pristine hexagonal La2O3(0001), surface O atom (bonded to 4 La; 0.7 Å below the adsorbate-free surface's top heavy atom) beside intact adsorbed hexafluoroacetylacetone (enol), coverage 0.83 × 10¹⁴ cm⁻² / r2SCAN+rVV10 / shortest O-La bond distance: 2.31 Å / largest bond length d(O–La): 2.85 Å